Calculations on ordered Sr1.5Ca0.5NpN3 (C2/m) with r²SCAN yield a mean Bader charge (Sr) of 1.43 e, a mean Bader charge (Ca) of 1.46 e, a mean Bader charge (Np) of 2.17 e and a mean Bader charge (N) of -1.68 e.
Calculations on Pd3AuSb (C2/c) with r²SCAN yield a nearest neighbours (Pd–Sb) of 2.70 Å and a nearest neighbours (Pd–Au) of 2.75 Å.